Computed values

[HSE06] V_Si near the interface of SiO2 on strain-relaxed Si0.5Ge0.5(001), 3.3 Å into the Si0.5Ge0.5 from interface 2, at a site bonded to 2 Ge + 2 Si (remark: one site in one model): total spin moment in charge state 0 = 0.00 μB, shortest interatomic distance across the vacant site, Si-Ge, for charge state q = 0 = 2.54 Å
[HSE06] an O vacancy near the interface of SiO2 on 4H-SiC(1-100), 2.0 Å into the amorphous SiO2 from interface 1, at a site bonded to 2 Si (remark: one site in one model): total spin moment in charge state 0 = 0.00 μB, shortest Si-Si distance across the vacancy in charge state 0 = 2.48 Å
[HSE06] H interstitial defect in the vicinity of the orthorhombic HfO2(100)/a-SiO2 interface, 1.9 Å into the amorphous SiO2 from interface 1, bonded to 1 O at charge +1, bonded to 1 Si at charge -1 (remark: one site in one model): total spin moment in charge state +1 = 0.00 μB, H–O bond length, the shortest bond of the H atom, in charge state +1 = 0.964 Å, q_IAO(H), charge state +1 = 0.42 e
[HSE06] Al on Ga's site near the interface of amorphous Al2O3 on amorphous InGaZnO4, 0.3 Å into the amorphous InGaZnO4 from interface 2, at a site bonded to 5 O (remark: one site in one model): total spin moment in charge state +2 = 0.00 μB, Al–O bond length, the shortest bond of the Al atom, in charge state +2 = 1.749 Å, q_IAO(Al), charge state +2 = 1.35 e